Simulation summary

When monoclinic C₂H₈BrN (space group #15) is calculated with r²SCAN+rVV10, the hole mass (at 15° from [101]) is 1.6 m_e, the hole mass (at 17° from [10−1]) is 3.7 m_e and the hole mass (along b) is 8.6 m_e. We ran DFT-r2SCAN on hexagonal Pa₂ZnAl₃ (space group #194) and found that its unscreened plasma energy of free electrons is 3.06 eV, its least unscreened plasma energy over polarisations is 2.94 eV, its lowest plasmon is 15.38 eV, its plasmonic quality −ε1/ε2 at 633 nm is 0.41, its sunlight absorbed by an opaque piece is 33 % and its daylight through a 10 nm film is 22 %.